{"formula": "YAlO3", "sg": "P3m1, No. 156", "xc": "DFT (PBE)", "remark": "without LO-TO splitting", "highest Γ-point phonon frequency [cm-1]": 748}
{"formula": "hcp silver", "sg": "P63/mmc, No. 194", "case": "ε_biax = +3% in the (0001) plane, all other strains zero", "xc": "PBE+D3(BJ)", "remark": "without LO-TO splitting", "highest Γ-point phonon frequency [cm-1]": 167}
{"formula": "BiPdCuAg", "sg": "F-43m, No. 216", "xc": "PET-MAD-S 1.6 (machine-learned potential)", "remark": "without LO-TO splitting", "highest Γ-point phonon frequency [cm-1]": 116}
{"formula": "FeZnTe2", "sg": "R3m", "xc": "MACE-MPA-0 (machine-learned potential)", "remark": "not the ground state; without LO-TO splitting", "highest Γ-point phonon frequency [cm-1]": 200}